Simulation summary

crystal, symmetry, method, mean atomic volume [Å³/atom]
VW7Mo4Pd4, I4mm, PBEsol, 15.1